## Sc3As2Te (P63/mmc), Cl substituting for Te, 1 in 8
DFT-PBEsol results
N(E) within ~0.4 eV of EF: 0.307 states/eV per atom

## Au6Ag2Zn3 (C2/m), Hg substituting for Ag, 1 in 6
r2SCAN-L results
N(E) within ~0.4 eV of EF: 0.251 states/eV per atom

## HfNiSi2 (P4/nmm), Au substituting for Ni, 1 in 8
MS-B86bl results
N(E) within ~0.4 eV of EF: 0.587 states/eV per atom

## GaNiV (I4mm), neutral Ni-on-vanadium antisite defect, 27 atoms/cell
HSEsol results
N(E) within ~0.4 eV of EF: 0.519 states/eV per atom